r2SCAN run on Mg2K2Si2O7 [P-31m] finished: formation energy = -2.82 eV/atom
r2SCAN run on Hf5ZnSb3 (hafnium zinc antimonide) [P63/mcm] finished: formation energy = -0.57 eV/atom